First-principles data

Compound & Space group & Case & Functional & Remark & Result \\
\hline
Zr2TiN2 & C2/m & neutral Ti-on-Zr antisite (4-fold site), 30-atom cell, from the pure elements & DFT (LDA) & doubtful: it includes the strain energy of another functional's geometry & formation energy 0.48 eV \\
Li$_{2}$WO$_{4}$-IV (001) & - & 12.5 Å thick & DFT-r2SCAN & - & ionization potential 7.50 eV \\